[LDA (VWN)] cubic PbTiO3 (space group Pm-3m, No. 221), optimization started from an orthorhombic Pmmm cell (remark: doubtful: it includes the strain energy of another functional's geometry): relative energy vs. the I4/m polymorph = -15.34 meV/atom
[DFT-PBEsol] cubic perovskite PbZrO3, starting from the Pm-3m structure (remark: doubtful: it includes the strain energy of another functional's geometry): relative energy vs. the I4/m polymorph = -11.20 meV/atom
[vdW-DF2] O3-NiO2, initially C2/m: relative energy vs. the I4/m polymorph = -47.15 meV/atom
[CHGNet 0.3.0 (machine-learned potential)] cubic Sr2ZrTiO6 (space group Fm-3m, No. 225): relative energy vs. the I4/m polymorph = 12.15 meV/atom
[PBE+D3(BJ)] orthorhombic NbCl5 (space group Immm, No. 71): relative energy vs. the I4/m polymorph = 339.9 meV/atom
[DFT-PBEsol] orthorhombic Sr2CdWO6 (space group Pmmn, No. 59): relative energy vs. the I4/m polymorph = 55.47 meV/atom
[DFT-PBEsol] cubic VO2 (space group Fm-3m, No. 225) (remark: doubtful: it includes the strain energy of another functional's geometry): relative energy vs. the I4/m polymorph = 218.9 meV/atom